4H-SiC (started as P63mc) was studied in PET-MAD-S 1.6 (machine-learned potential), where its ΔE (vs. R3m phase) equals 2.95 meV per atom.